DFT results

tetragonal ZrHf3Ge4Sb4 in I4mm, P = 3 GPa
functional: r2SCAN
volume: 20.3 Å³ per atom

tetragonal Sc2Ca3O6 in I4/mmm, P = 6 GPa
functional: MN12-SX
calculated smallest direct gap: 4.327 eV

tetragonal calcium selenogallate in I422
functional: LDA
calculated band gap: 1.48 eV

rhombohedral PtCuO3 in R-3
functional: r2SCAN
density of states within about 0.2 eV of the Fermi level: 0.806 states/eV per atom